DFT results

A neutral Si-site vacancy (V$_{Si}$) in triiron silicide (Fe$_{3}$Si) in P4/mmm (supercell of 32 atoms, under iron-rich conditions) was studied in GGA-PBEsol, where its defect formation enthalpy ΔH$_{f}$ equals 2.5 eV.
Sb on the Te site (Sb$_{Te}$) (site 4 of 5) in Pt$_{2}$Hf$_{2}$Se$_{3}$Te$_{5}$ in Cm (with 10% antimony) was studied in r2SCAN+rVV10, where its lattice parameter a equals 24.77 angstrom, its b-axis length equals 3.884 angstrom, its unit-cell parameter c equals 6.723 angstrom, its doped-site bond distance d$_{avg}$, averaged over the 3 nearest neighbours equals 2.893 angstrom and its volume change per atom equals -1.937 %.
Within rev-vdW-DF2, the (10-10) surface of ZrOsAs in P-62m (5.7 Å film) (remark: doubtful: it includes the strain energy of another functional's geometry) is found to have an E$_{surf}$ of 2.2 J/m2.
Within HSE, TaNO(100) in I4$_{1}$md (7.8-Å-thick slab) is found to have an electron affinity χ of 4.0 eV.